Within PBEsol, Fe2CoNiPd4P4 [I-42m] is found to have a polycrystalline longitudinal sound velocity of 5.934 km/s, a polycrystalline shear wave velocity of 2.893 km/s and a θD^el of 419.7 K.

In4BP4Sb [R3m] (at p = 3 GPa) was studied in optPBE-vdW (remark: doubtful), where its D(E) averaged from about 0.2 eV below to about 0.2 eV above EF equals 0.127 states/eV per atom.

Within HSE06, SrSnN2 [I-42d] is found to have a mass density of 5.724 g cm⁻³, a mean nearest-neighbor separation of 2.195 Å, a cell length a of 5.890 Å, a unit-cell edge length c of 7.839 Å and an avg. NN distance at the Sr site (4 neighbors) of 2.577 Å.

Within PET-OMAD-S (machine-learned potential), MgTaRu2 [Fm-3m] is found to have an enthalpy of formation of -0.32 eV atom⁻¹.

Within r2SCAN, Zr4InAl [P-6m2] is found to have a mass density of 6.524 g cm⁻³, a mean nearest-neighbor separation of 2.882 Å, a cell length a of 4.983 Å, a unit-cell edge length c of 5.998 Å and a d_avg (Zr site to first-shell neighbours) of 3.161 Å.

Within HSE06, FrKI2 [R-3m] is found to have an enthalpy of formation of -1.68 eV atom⁻¹.

YTa2Ni2 [I4/mmm] was studied in HSE06 (remark: without LO-TO splitting), where its top zone-centre optical mode equals 246 1/cm.

Within LDA, RhPt2Zn [Cmmm] ((001) biaxial strain, ε = -1.5%) is found to have a D(E) averaged from about 0.2 eV below to about 0.2 eV above EF of 0.747 states/eV per atom, a mean Fermi velocity ⟨vF⟩ of 5.151 10⁵ m/s and a mean in-plane stress σ∥ (positive = tensile) of -7.330 GPa.

Rb2CrF5 [P4/mmm] (+4.5% biaxial strain in the (001) plane) was studied in PBEsol+U, where its net spin moment equals 0.00 Bohr magnetons per atom.

Within r2SCAN+rVV10, GeSb2S2Te2 [R3m] is found to have a frequency of the lowest Γ-point optical mode (negative values denote imaginary frequencies) of 26.29 1/cm.

Lu2OSeF2 [R-3m] was studied in r2SCAN, where its cell length a equals 3.832 Å, its unit-cell edge length c equals 41.75 Å, its mass density equals 9.063 g cm⁻³, its mean nearest-neighbor separation equals 2.333 Å, its shortest F–X distance (X in the first shell) equals 2.217 Å and its longest F bond length in the first coordination shell equals 2.497 Å.

Within r2SCANh+SOC, In4PAsSb2 [R3m] (at 1 GPa) is found to have a volume of 30.2 Å3/atom.

NbWSiC3 [P3m1] (+0.8% biaxial strain in the (10-10) plane) was studied in r2SCAN+SOC, where its D(E) averaged from about 0.2 eV below to about 0.2 eV above EF equals 0.407 states/eV per atom, its strain energy per atom equals 2.236 meV per atom and its mean in-plane stress σ∥ (positive = tensile) equals 3.592 GPa.

Within LDA, PdAu4Sn [C2/m] ((010) biaxial strain, ε = +0.75%) is found to have a D(E) averaged from about 0.2 eV below to about 0.2 eV above EF of 0.343 states/eV per atom.

Pd5PtSn2 [I4/mmm] was studied in SevenNet-0 (machine-learned potential), where its enthalpy of formation equals -0.48 eV atom⁻¹.

Within HSE06, BeHg2Zn2Se5 [I-4m2] (uniaxial strain ε = -2.4% along [100]) is found to have a computed minimum direct band gap of 1.260 eV, a strain energy per atom of 3.077 meV per atom and an applied uniaxial stress (σ > 0 for tension) of -1.714 GPa.